[r²SCAN] ScSn (space group I4_1/amd, tetragonal): resistivity times mean free path along worst axis = 36.8 ×10⁻¹⁶ Ω m²
[r²SCAN] Zn5Ga2Al12 (space group Immm, orthorhombic): resistivity times mean free path along worst axis = 8.51 ×10⁻¹⁶ Ω m²
[r²SCAN] Sc5N4 (space group R-3m, rhombohedral): resistivity times mean free path along worst axis = 87.8 ×10⁻¹⁶ Ω m²
[r2SCAN+rVV10] Y8Ge3TeSe4 (space group R-3m): resistivity times mean free path along worst axis = 28.9 ×10⁻¹⁶ Ω m²
[r²SCAN] Ba5Ge3 (space group P4/ncc, tetragonal): resistivity times mean free path along worst axis = 292 ×10⁻¹⁶ Ω m²
[r²SCAN] ZnGaSn2 (space group R3m, rhombohedral): resistivity times mean free path along worst axis = 15.1 ×10⁻¹⁶ Ω m²
[r²SCAN] ordered Zr0.5Ti0.5Sb0.5As0.5 (space group P-3m1, trigonal): resistivity times mean free path along worst axis = 49.7 ×10⁻¹⁶ Ω m²
[r²SCAN] Y3Pd4Zn7 (space group C2/m, monoclinic): resistivity times mean free path along worst axis = 22.2 ×10⁻¹⁶ Ω m²
[r²SCAN] Mg12Ag6Al (space group R-3, rhombohedral): resistivity times mean free path along worst axis = 14.7 ×10⁻¹⁶ Ω m²
[r²SCAN] TiCrSb (space group Pnma, orthorhombic): resistivity times mean free path along worst axis = 199 ×10⁻¹⁶ Ω m²
[r2SCAN+rVV10] Ba5Se4Br (space group Immm, orthorhombic): resistivity times mean free path along worst axis = 51.8 ×10⁻¹⁶ Ω m²
[r²SCAN] Sr2LaZn (space group P4mm, tetragonal): resistivity times mean free path along worst axis = 131 ×10⁻¹⁶ Ω m², spin polarisation of current = -80 %
[r²SCAN] Y3Ni4B4N3 (space group I4/mmm, tetragonal): resistivity times mean free path along worst axis = 15.7 ×10⁻¹⁶ Ω m²
[r²SCAN] Y2Ru2Al (space group Cmce, orthorhombic): resistivity times mean free path along worst axis = 22.3 ×10⁻¹⁶ Ω m²
[r²SCAN] Ti3SnN2 (space group P63/mmc): resistivity times mean free path along worst axis = 13.4 ×10⁻¹⁶ Ω m²
[r²SCAN] SrAu10In2 (space group Fmmm, orthorhombic): resistivity times mean free path along worst axis = 22.9 ×10⁻¹⁶ Ω m²
[r²SCAN] SrAgGaGe2 (space group I-4m2): resistivity times mean free path along worst axis = 36.2 ×10⁻¹⁶ Ω m²
[r²SCAN] MnCoZn2 (space group I4/mmm, tetragonal): resistivity times mean free path along worst axis = 91.0 ×10⁻¹⁶ Ω m²
[r²SCAN] TbNb6Sn6 (space group P6/mmm, hexagonal): resistivity times mean free path along worst axis = 65.1 ×10⁻¹⁶ Ω m²
[r²SCAN] FeCo2Al3 (space group P4/mmm): resistivity times mean free path along worst axis = 22.9 ×10⁻¹⁶ Ω m²
[r²SCAN] La2Cu3Ge (space group Fmmm): resistivity times mean free path along worst axis = 27.3 ×10⁻¹⁶ Ω m²
[r²SCAN] MoRhPt2 (space group Pmm2, orthorhombic): resistivity times mean free path along worst axis = 12.5 ×10⁻¹⁶ Ω m²
[r²SCAN] Cs3Ag2AcF9 (space group P-3m1, trigonal): resistivity times mean free path along worst axis = 294 ×10⁻¹⁶ Ω m², spin polarisation of current = -100 %
[r²SCAN] Au2InGa2 (space group P63/mmc): resistivity times mean free path along worst axis = 23.8 ×10⁻¹⁶ Ω m²